| Crystal | Case | Functional | Result |
|---|---|---|---|
| prereaction complex for gas-phase formation of MoClF4 and HF from MoF5 and HCl by protonolysis | doublet | ωB97X-D3(BJ) | hydrogen–fluorine distance for the bond that the reaction forms 2.49 angstrom; H–F Mayer BO (bond made in the reaction) 0.00 |
| the gas-phase protolysis TaF5 + CH3OH → Ta(CH3O)F4 + HF | - | ωB97X-D3(BJ) | length of the newly formed H–F bond in the second product 0.93 angstrom; MBO(H–F) for the new bond in the second product 0.97 |